Calculated properties

According to rev-vdW-DF2//r2SCAN+rVV10, the etch step (*F)2(*O)(*OH)2AlF → the surface without it + AlF3(g) (AlF3 leaving; once the site has reacted with 3 HF) on clean alpha-Al2O3 (1-102) (1.22 nm² cell) (remark: not checked against measurements; it's only for a move to another site; other bonds change too; the saddle may be that of another motion) has an overall barrier (largest rise from any state to a later one, desorption included) of 3.81 eV.

According to r2SCAN+rVV10, wurtzite-type AlN with magnesium substituted on 8.33% and silicon on 8.33% of the cation sites ((0001) film at +2% biaxial strain, one quasi-random Al40Mg4Si4N48 cell) has a mean bond length of Mg of 2.048 Å.

According to LAK ΔSCF on r2SCAN geometries, a Ti atom (bonded to 1 H at 1.82 Å and 3 N at 2.05 to 2.11 Å; bonded to the added H; in the electrode's outer plane that the polarization points towards) at interstitial H (1.8 Å into the orthorhombic Hf0.5Zr0.5O2 from the electrode's outer plane that the polarization points towards) in a stack of orthorhombic Hf0.5Zr0.5O2 capacitor with TiN(111) electrodes (remark: atoms' shifts narrowly missed their lab check; one small model of the interface; the stack's own moments are left out) has a core-level Ti 2p binding-energy shift (relative to the same atom without the defect) of 0.20 eV.

According to binary-encounter-Bethe (BEB) theory on G0W0 levels//ωB97X-D3(BJ), gaseous HfCl4(C2H4) (name: tetrachloro(ethylene)hafnium) (remark: not checked against measurements) has a total electron-impact ionization cross section at 12 eV of 0.192 Å², a total electron-impact ionization cross section at 15 eV of 3.03 Å², a total electron-impact ionization cross section at 20 eV of 8.69 Å², a total electron-impact ionization cross section at 30 eV of 16.2 Å², a total electron-impact ionization cross section at 50 eV of 21.9 Å² and a total electron-impact ionization cross section at 70 eV of 22.9 Å².